HF with formic acid, 225 °C, 3000 Pa; PBE-D3 (remark: the pressure is the additive's, beside 1,000 Pa of HF); E_saddle (helper, nitride): -0.55 eV; branching fraction of the additive-assisted channel in nitride etching: 0.95; energy of the additive-mediated transition state on the oxide surface: 0.03 eV; log10 selectivity towards nitride: 4.53